Simulation summary

Compound, Space group, Case, Theory, Work function [eV]
AuSn(1 1 0) slab, #123, film thickness 19.5 Å, PBEsol+D3(BJ), 4.38
Nb5Mo4Ru(1 0 1) slab, #123, film thickness 12.5 Å, HISS, 3.53